Q: What does TPSS give for a W substitutional on Ti in LiNbO3-type MgTiO$_{3}$ (space group R3c) (substituted fraction x = 1/8)?
A: The 589 nm reflectivity is 14.81 %, the 589 nm refractive index is 2.251, the extinction coefficient κ (λ = 589 nm) is 0.001, the 193 nm refractive index is 2.200 and the extinction coefficient κ (λ = 193 nm) is 0.887.

Q: What does DFT (r2SCAN) give for a Rb substitutional on K in KIn$_{2}$ClBr$_{2}$ (space group I4/mmm) (substituted fraction x = 1/5)?
A: The 589 nm reflectivity is 21.40 %, the 589 nm refractive index is 2.710, the extinction coefficient κ (λ = 589 nm) is 0.165, the 193 nm refractive index is 1.541 and the extinction coefficient κ (λ = 193 nm) is 1.045.

Task: estimate the DFT (r2SCAN) result for CdHgS$_{2}$ (space group P4/mmm).
Answer: 589 nm reflectivity 30.24 %, 589 nm refractive index 3.421, 193 nm refractive index 1.325 and extinction coefficient κ (λ = 193 nm) 1.675

Task: estimate the DFT (r2SCAN) result for ZnCd$_{3}$Se$_{4}$ (space group Amm2) (remark: doubtful: the k-mesh, or the interpolation on it, may be too coarse).
Answer: 589 nm reflectivity 20.52 %, 589 nm refractive index 2.641 and extinction coefficient κ (λ = 589 nm) 0.187

Q: What does r2SCAN+rVV10 give for Cd$_{2}$Hg$_{4}$S$_{3}$Se$_{3}$ (space group Cm)?
A: The 589 nm reflectivity is 27.34 %, the 589 nm refractive index is 3.000, the extinction coefficient κ (λ = 589 nm) is 0.718, the 193 nm refractive index is 1.797 and the extinction coefficient κ (λ = 193 nm) is 1.311.

Task: estimate the DFT (PBEsol) result for In$_{5}$CP$_{2}$N$_{2}$ (space group C2/m).
Answer: 589 nm reflectivity 37.91 %, 589 nm refractive index 3.623, extinction coefficient κ (λ = 589 nm) 1.403, 193 nm refractive index 1.307 and extinction coefficient κ (λ = 193 nm) 1.891

Q: What does DFT (PBEsol) give for Zr$_{4}$CuAu$_{3}$In$_{4}$ (space group P$\bar{4}$3m)?
A: The 589 nm reflectivity is 54.43 %, the 589 nm refractive index is 4.514, the extinction coefficient κ (λ = 589 nm) is 3.037, the 193 nm refractive index is 1.296 and the extinction coefficient κ (λ = 193 nm) is 2.427.

Task: estimate the DFT (r2SCAN) result for MgCd$_{3}$Te$_{4}$ (space group Pm$\bar{3}$m).
Answer: 589 nm reflectivity 35.92 %, 589 nm refractive index 3.912, extinction coefficient κ (λ = 589 nm) 0.538, 193 nm refractive index 1.639 and extinction coefficient κ (λ = 193 nm) 1.857

Q: What does hybrid DFT (HSE06) give for Ba4SnS5 (space group I4/m) (remark: doubtful)?
A: The 589 nm reflectivity is 24.32 % and the extinction coefficient κ (λ = 589 nm) is 0.026.

Task: estimate the DFT (r2SCAN) result for LaCuO3 (space group R-3c).
Answer: 589 nm reflectivity 43.96 %, 589 nm refractive index 1.226, extinction coefficient κ (λ = 589 nm) 1.948, 193 nm refractive index 1.977 and extinction coefficient κ (λ = 193 nm) 1.053

Q: What does GAM give for MgZn$_{7}$O$_{8}$ (space group I$\bar{4}$m2)?
A: The 589 nm reflectivity is 13.38 %, the 589 nm refractive index is 2.118, the extinction coefficient κ (λ = 589 nm) is 0.240, the 193 nm refractive index is 1.971 and the extinction coefficient κ (λ = 193 nm) is 0.596.

Task: estimate the DFT (PBEsol) result for ScPtCuSn (space group F$\bar{4}$3m).
Answer: 589 nm reflectivity 57.47 %, extinction coefficient κ (λ = 589 nm) 3.321, 193 nm refractive index 1.558 and extinction coefficient κ (λ = 193 nm) 2.480